compound	space group	case	method	remark	result	lab value
Rb₄Fe₃HgF₁₂	R3̄m, no. 166	-	r2SCAN	-	total magnetic moment per atom 0.60 Bohr magnetons per atom	-
ordered Hg₀.₆₂₅Zn₀.₃₇₅S₀.₈₇₅Se₀.₁₂₅	P3m1, no. 156	(112̄0) plane strained biaxially by -1%	PET-MAD-S 1.6 (machine-learned potential)	-	V/N 23.7 Å³ per atom	-
RuIrSi₄	R3̄m, no. 166	-	SCAN	-	DOS within ~0.2 eV of E_F 0.376 states/eV per atom	-
Ta₂RuCN₂	Cm, no. 8	-	MACE-MPA-0 (machine-learned potential)	-	ΔE_f -0.44 eV per atom	-
BaSi	Cmcm	at 0.5 GPa	PBE	-	lowest zone-centre optic mode frequency (negative when imaginary) 74.38 cm⁻¹	-
CsCaBr₂I	Pmma, no. 51	-	PBE	-	V/N 41.7 Å³ per atom	-
TiPt₃Si₃Ge	Pm, no. 6	+2% [010] uniaxial strain, lateral dimensions fixed	PBE	-	DOS within ~0.2 eV of E_F 0.546 states/eV per atom	-
ordered Cd₀.₅Zn₀.₅Se₀.₇₅Te₀.₂₅	Cm, no. 8	(001) plane strained biaxially by -4.5%	SevenNet-0 (machine-learned potential)	-	strain energy 20.27 meV per atom; ⟨σ_∥⟩ (tension positive) -2.614 GPa	-
CsCl-type HfCo	-	with the lattice vectors of HfRu	SCAN	-	DOS within ~0.2 eV of E_F 0.373 states/eV per atom; mean Fermi speed 5.848 10⁵ m/s; spin polarization near the Fermi level 46.60 %; maximum site-projected spin moment 1.456 μ_B	-
ordered In₀.₅Ga₀.₅S₀.₂₅Se₀.₇₅	P3m1, no. 156	-	PBEsol+D3(BJ)	-	hole conductivity effective mass (directional harmonic mean) 0.151 m₀	-
In₅GaP₆	P3m1, no. 156	uniaxial strain ∥ [0001]: -1.5%	PBEsol	-	hole conductivity effective mass (directional harmonic mean) 0.150 m₀; strain energy 1.998 meV per atom; σ (uniaxial, tension positive) -1.709 GPa	-
ordered TiGe₀.₅Si₁.₅	P2/c, no. 13	-	r2SCAN	-	shortest Ti nearest-neighbour distance 2.564 Å; maximum distance from Ti to its first-shell neighbors 3.239 Å	-
BiInSTe₂	R3m, no. 160	-	r2SCAN+D3(BJ)	-	calculated energy band gap 0.00 eV	-
FeSi-type RuSi	P213	-	PBEsol	-	V/N 12.9 Å³ per atom	-
NbSF2	P4/mmm	-4.5% biaxial strain in the (001) plane	revPBE	-	V/N 18.4 Å³ per atom	-
Ag₅HgSbO₆	P3̄1c, no. 163	(112̄0) plane strained biaxially by -2.4%	PBE	-	V/N 14.8 Å³ per atom	-
Fe₃Si	Pm3̄m, no. 221	-	r2SCAN	-	calculated energy band gap 0.00 eV	Fe3Si (Fm-3m): band gap 0 eV (metallic, no gap)
delta-HAlO₂	Pmn2₁, no. 31	-	revPBE	-	calculated energy band gap 6.10 eV	-
TiNbNi₄	F4̄3m, no. 216	-	PBEsol	-	V/N 12.3 Å³ per atom	-
ordered ZnGe₀.₅Si₀.₅N₂	P2₁, no. 4	(001) plane strained biaxially by +0.5%	LDA	-	strain energy 0.615 meV per atom; ⟨σ_∥⟩ (tension positive) 2.031 GPa	-
KLaZr2O6	Pmm2	at 4 GPa	PBEsol	-	maximum distance from K to its first-shell neighbors 3.520 Å; volumetric strain -2.607 %	-
SrMnOTe	Cmcm	-	PBEsol	-	V/N 22.4 Å³ per atom	-
Pb₃HfTiO₇	I4mm, no. 107	-	MACE-MPA-0 (machine-learned potential)	without LO-TO splitting	top zone-centre optical mode 660 cm⁻¹	-
KGaSiO₄	P6₃, no. 173	-	PBEsol	-	V/N 14.8 Å³ per atom	-
ordered SrTi₀.₅Hf₀.₅O₃	Amm2, no. 38	-	MACE-MPA-0 (machine-learned potential)	-	ΔE_f -3.40 eV per atom	-
Rh₆PbGe	P6̄m2, no. 187	-	SevenNet-l3i5 (machine-learned potential)	-	V/N 15.4 Å³ per atom	-
PtTe₂	-	two-dimensional structure	PBE	without LO-TO splitting	top zone-centre optical mode 176 cm⁻¹	-
InAlAsSb	R3m	on the lattice of GaAlAsSb	PBE	doubtful	DOS within ~0.2 eV of E_F 0.045 states/eV per atom	-
ordered Hf₀.₅Zr₀.₅SnS₄	-	two-dimensional structure	LDA	-	calculated minimum direct band gap 1.453 eV	-
Li₂PbGeSe₄	I4̄, no. 82	-	PBEsol	-	conduction-band effective mass 0.75 m₀	-
CdSnSbCl	Amm2, no. 38	-	AM05	-	V/N 25.6 Å³ per atom	-
CuAu-type NbIr	-	-	PET-OMat-S (machine-learned potential)	-	ΔE_f -0.51 eV per atom	-